ZrNiPt (Cmcm) was studied in r2SCAN meta-GGA, where its electric field gradient V_zz at Pt equals 19.9 ×10²¹ V/m² and its EFG asymmetry parameter η at the Pt site equals 0.85.

Within HSE06 hybrid DFT, the C_Si defect in orthorhombic ruthenium sesquisilicide (site 8d at 0.13 0.4 0.4) (remark: further charges may be stable) is found to have a transition level (0/4-) above E_v of 0.97 eV and a transition level (0/4-) below E_c of 0.11 eV.

Within r2SCAN meta-GGA, Lu₅Ir₂ (C2/c) is found to have an electric field gradient V_zz at Ir of 17.8 ×10²¹ V/m², an EFG asymmetry parameter η at the Ir site of 0.59, a modulus of the iridium nuclear quadrupole coupling e²Qq/h of 352 MHz and a highest pure quadrupole resonance frequency of iridium of 186 MHz.

Within r²SCAN+rVV10, C₄H₄Li₂O₆ (lithium tartrate) (Cc) (at 300 K) is found to have a phonon thermal conductivity of 2.7 W/(m·K), a lattice thermal conductivity without isotope scattering of 2.7 W/(m·K), a lattice contribution to the thermal conductivity with 100 nm grains of 2.2 W/(m·K), a lattice thermal diffusivity of 1.3 mm²/s and a C_v-weighted anharmonic phonon linewidth as % of frequency of 2.3.